compound & space group & case & theory & S (AMSET, p = 10¹⁹ cm⁻³, T = 900 K) [uV/K] & p-type PF_max (AMSET, 900 K) [μW/(cm K²)] & p-type PF_max (AMSET, best axis, 900 K) [μW/(cm K²)] & p-type power factor anisotropy at 900 K (AMSET, best-axis peak over worst-axis value at the same doping) & maximum p-type thermoelectric figure of merit at 900 K (assumed κ$_{L}$) \\
\hline
β-NaFeO2-type MgSiN$_{2}$ & - & temperature: 900, bands: hse06, carriers: holes, doping: 19 & AMSET without the carriers' screening of phonons (r²SCAN's bands fitted to HSE06's, with spin-orbit coupling) & 546 & 5.6 & 10.4 & 3.9 & 0.43 \\
Mg$_{3}$BN$_{3}$ & P6$_{3}$cm & temperature: 900, bands: hse06, carriers: holes, doping: 19 & AMSET without the carriers' screening of phonons (r²SCAN's bands fitted to HSE06's, with spin-orbit coupling) & 612 & 4.6 & 6.8 & 107.9 & 0.36 \\
Mg$_{2}$CdZn$_{2}$Te$_{5}$ & C2 & temperature: 900, bands: hse06, carriers: holes, doping: 19 & AMSET without the carriers' screening of phonons (r²SCAN's bands fitted to HSE06's, with spin-orbit coupling) & 446 & 11.9 & 12.4 & 1.1 & 0.73 \\
pseudobrookite Sc$_{2}$TiO$_{5}$ & - & temperature: 900, bands: hse06, carriers: holes, doping: 19 & AMSET without the carriers' screening of phonons (r²SCAN's bands fitted to HSE06's, with spin-orbit coupling) & 530 & 3.2 & 6.6 & 5.4 & 0.25 \\